Simulation summary

Q: What does r2SCAN give for Mg₅ZnO₆ (C2/m)?
A: The optical permittivity ε_opt is 3.23, the ionic dielectric constant is 8.12, the optical index n is 1.80, the birefringence Δn is 0.001, the sub-gap reflectivity R is 0.081 and the electronic polarizability αe is 11.4 Å³ per formula unit.